Task: estimate the r2SCAN molecular dynamics result for the recoil ejection of O from the surface of bare wurtzite ZnO(10-10) (O sitting 0.99 Å below the top atom, 4-fold coordinated to substrate Zn, one run after a 8.016 eV kick straight out along the normal, lateral cell area 1.34 nm², 0 K).
Answer: E⊥(O) at t = 5.56 fs 7.40 eV, E⊥(O) at t = 11.4 fs 6.60 eV, E⊥(O) at t = 16.59 fs 5.49 eV, E⊥(O) at t = 23.8 fs 3.44 eV, E⊥(O) at t = 33.14 fs 2.15 eV and E⊥(O) at t = 42.72 fs 1.42 eV

Task: estimate the r2SCAN molecular dynamics result for the recoil ejection of O from the surface of reconstructed (001) facet of bare monoclinic ZrO2 (O sitting 1.62 Å below the top atom, 3-fold coordinated to substrate Zr, one run after a 12.44 eV kick straight out along the normal, lateral cell area 1.07 nm², 0 K).
Answer: E⊥(O) at t = 4.45 fs 11.70 eV, E⊥(O) at t = 9.11 fs 10.26 eV, E⊥(O) at t = 13.29 fs 8.50 eV, E⊥(O) at t = 19.02 fs 5.86 eV, E⊥(O) at t = 25.66 fs 4.65 eV and E⊥(O) at t = 31.9 fs 3.53 eV

Task: estimate the r2SCAN molecular dynamics result for the recoil ejection of O from the surface of bare RuO2(110) slab (single trajectory, topmost O bonded to 2 Ru atoms of the slab and given 6.021 eV of kinetic energy along the outward normal, 1.18 nm² supercell, T = 0 K).
Answer: E⊥(O) at t = 6.6 fs 4.51 eV, E⊥(O) at t = 14.87 fs 2.53 eV, E⊥(O) at t = 26.24 fs 1.21 eV, E⊥(O) at t = 39.36 fs 0.71 eV and E⊥(O) at t = 60.36 fs 0.43 eV